Calculated properties

[r²SCAN] Sc₂PbB₂O₇ in R32, #155: mean atomic volume = 16.8 A^3/atom
[PET-OMAD-S (machine-learned potential)] Al₃Ga₅Sb₃As₅ in P3m1, #156: mean atomic volume = 24.9 A^3/atom
[PET-OMat-S (machine-learned potential)] Pb₃SeTe₂ in P3̄m1, #164: formation energy per atom = -0.46 eV/atom
[PET-MAD-S 1.6 (machine-learned potential)] WO₃ in Pm3̄m, #221, +3% strain applied along the [111] axis: E(ε) − E(0) = 6.657 meV atom⁻¹, σ_uniaxial (tensile > 0) = 5.407 GPa
[r²SCAN] Cs3MnFe2F9 in P63/mmc: net magnetic moment μ = 0.00 μB/atom
[GGA-PBEsol] ZnHgS₂ in P3m1, #156, (112̄0) in-plane biaxial strain of -1%: ε_zz (z normal to the (112̄0) plane) = 1.122 %
[PW91] cubic BaTiO3 in Pm-3m, started as Pm-3m: calculated energy gap = 1.75 eV; vs lab value: band gap 3.41 eV (thermal gap from high-temperature equilibrium conductivity (above 600 C), conductivity minimum vs PO2)
[r²SCAN] Bi₅SbSe₄Te₅ in P3m1, #156: calculated min. direct gap = 0.570 eV